crystal	symmetry	system	method	remark	result
Cd2Sn2As2BiSb	C2	+2.4% uniaxial strain along [100]	DFT-r2SCAN	-	lowest zone-centre optic mode frequency (negative when imaginary) 34.98 1/cm
Ta4WRu3	P4/mmm	-	DFT-PBEsol	-	lowest zone-centre optic mode frequency (negative when imaginary) 61.98 1/cm
CsLiGeF6	P312	-1.5% biaxial strain in the (0001) plane	DFT-PBEsol	-	lowest zone-centre optic mode frequency (negative when imaginary) 50.84 1/cm
zirconium diselenide	Pbca	-	DFT-PBEsol	-	lowest zone-centre optic mode frequency (negative when imaginary) 48.85 1/cm
HfRh2Cu	P4/mmm	-	DFT-PBEsol	-	lowest zone-centre optic mode frequency (negative when imaginary) 126.8 1/cm
Zr3Rh6Fe2Co	C2/m	-	DFT-r2SCAN	not the ground state; doubtful	lowest zone-centre optic mode frequency (negative when imaginary) 76.73 1/cm
Ca2MgSbBi	Cmc2_1	-	PET-OMAD-S+D3(BJ) (machine-learned potential)	-	lowest zone-centre optic mode frequency (negative when imaginary) 44.98 1/cm; mean κ_lat (T = 300 K) 1.473 W/m·K; Tr(κ_L)/3 at 300 K with zero isotopic mass variance 1.490 W/m·K
SbSO	I4/mmm	-	DFT-PBEsol	-	lowest zone-centre optic mode frequency (negative when imaginary) 19.91 1/cm
Sr6Bi3IBr2	C2/m	+3% biaxial strain in the (001) plane	DFT-PBEsol	-	lowest zone-centre optic mode frequency (negative when imaginary) 19.53 1/cm
K2TiTeO6	Fm-3m	-	DFT-r2SCAN	-	lowest zone-centre optic mode frequency (negative when imaginary) 171.6 1/cm; direction-averaged optical dielectric constant 4.924; n_∞ (orientational average) 2.219; birefringence (n_e − n_o) 0.000
MgYAu2Cd2	P-3m1	-	HSE12	-	lowest zone-centre optic mode frequency (negative when imaginary) 50.32 1/cm
Sr2H4SeS3	Cm	-3% axial strain in the [001] direction	PET-OMat-S+D3(BJ) (machine-learned potential)	-	lowest zone-centre optic mode frequency (negative when imaginary) 23.35 1/cm